Computed values

When Cu2NiTeO6 (I212121, No. 24) is calculated with r²SCAN+U, the magnetic moment is 0.10 Bohr magnetons per atom. We ran r²SCAN on the 193Ir nuclear gamma resonance (NGR) spectrum of Ca3Ni6IrB2 (R-3m, No. 166) and found that its Ir IS vs. Ir metal is 1.25 mm/s. When La2TaIr3 (R-3m, No. 166) is calculated with r²SCAN, the Ta quadrupolar coupling constant CQ (absolute value) is 2099 MHz and the maximum tantalum nuclear quadrupole resonance (NQR) frequency is 450 MHz. When RbKReF6 (P-31c, No. 163) is calculated with r²SCAN shifted to the HSE06 gap, the n∞ is 1.48, the ion-clamped dielectric constant is 2.19, the refractive index at 589 nm is 1.49, the long-wavelength birefringence is 0.016, the birefringence at a wavelength of 589 nm is 0.017 and the Abbe no. is 72. We ran r²SCAN on Sc3Ru2Ag (P4/mmm, No. 123) and found that its ⟨q_Bader⟩(Sc) is 1.49 e, its ⟨q_Bader⟩(Ru) is -1.69 e and its ⟨q_Bader⟩(Ag) is -1.10 e. We ran r²SCAN on SmGa2 (P6/mmm) and found that its EFG tensor eigenvalue Vzz for Ga is 0.51 ×10²¹ V/m², its Ga-site field-gradient asymmetry parameter is 0.00, its Ga quadrupolar coupling constant CQ (absolute value) is 2.09 MHz and its maximum gallium nuclear quadrupole resonance (NQR) frequency is 1.05 MHz. When HfNb3C4 (Cmmm) is calculated with r²SCAN, the lightness (L*) is 67, the colour parameter a* is 6, the CIE b* is 4 and the chroma C* is 7. We ran r²SCAN on La6Mg5In (Cmmm, No. 65) and found that its lanthanum 5d occupation number per atom is 2.6, its barycentre of the filled part of the La 5d band referenced to the Fermi energy is -1.14 eV, its lanthanum 4f occupation number per atom is 0.1, its barycentre of the filled part of the La 4f band referenced to the Fermi energy is -0.67 eV, its indium 5s occupation number per atom is 1.2 and its barycentre of the filled part of the In 5s band referenced to the Fermi energy is -5.33 eV.